Compound; Symmetry; System; Theory; Remark; Result
Li4SeO5; C2/c, no. 15; point defect Nb_Se, 1 out of 4; r2SCAN meta-GGA; -; "lattice parameter a 8.762 angstrom; lattice parameter b 5.772 angstrom; lattice parameter c 7.845 angstrom; mean distance between the dopant and its 5 nearest neighbours 1.924 angstrom; volume change per atom 2.622 %"
LaCaO4; Cm, no. 8; -; MACE-MPA-0 (machine-learned potential); -; "Voigt–Reuss–Hill shear modulus 24.48 GPa; VRH Young's modulus 66.08 GPa; isotropic Poisson ratio (VRH) 0.349; polycrystalline longitudinal sound velocity 4.962 km/s; S-wave velocity of the polycrystalline material 2.387 km/s; elastic-constant Debye temperature TD 319.4 K"
Ti2ZnGe3; Amm2; (010) surface, 5.5 Å film; HSE06 hybrid DFT; doubtful: the cells may differ in a second way, such as a distortion that only some of them made, so their differences needn't come from the stated change; N(E) within ~0.2 eV of EF 0.562 states/eV per atom
RhPt4; I4/m; (110) surface, 13.1 Å film; DFT (PBEsol); -; N(E) within ~0.2 eV of EF 1.782 states/eV per atom
Cr3CN; Cmcm; -; optB86b-vdW; -; N(E) within ~0.4 eV of EF 0.889 states/eV per atom
MnMgSe2O8; I-4m2, no. 119; -; MVS; -; largest local magnetic moment (spin contribution) 4.593 μ_B
NiIr2Ru3 (11-20) surface; P3m1, no. 156; d_slab = 8.1 Å; SevenNet-l3i5 (machine-learned potential); -; surface energy 2.3 J/m²
Al3W6NbTa2; Immm, no. 71; -; DFT-LDA; doubtful: it includes the strain energy of another functional's geometry; ΔH_mix relative to TaW2Al (Fm-3m) and NbW2Al (Fm-3m) -0.743 meV/atom
Sc8Fe2In3Ga3; I4/mmm; -; PET-OMat-S (machine-learned potential); -; average volume per atom 19 Å^3/atom
Hg5GaMg2Te8; I-42m, no. 121; well-separated dopants; DFT-LDA; doubtful: it includes the strain energy of another functional's geometry; pair binding energy (negative = bound) 0.288 eV
SnCu3; -; (0001) slab, with a thickness of about 8 Å; r2SCAN meta-GGA; doubtful: the k-mesh, or the interpolation on it, may be too coarse; work function 4.6 eV
Bi2Ni (110) surface; Pa-3, no. 205; d_slab = 9.2 Å; HSE06 hybrid DFT; -; work function 4.1 eV
Ba4NiPt7P12; P-1; -; PET-OMat-S (machine-learned potential); -; B0 84 GPa
ZnSnSbBi; R3m; (11-20) surface, 4.5 Å film; DFT-LDA; -; VBM depth below vacuum 4.9 eV
Na2Sb2SeS3; Pm, no. 6; -; TASK; doubtful; electron effective mass m* 0.33 m_e
TiZr4HfSi4; P4/m, no. 83; point defect Ti_Zr^0, 30-atom cell, μi = μi(pure element); PET-OMAD-S (machine-learned potential); -; formation enthalpy 0.4 eV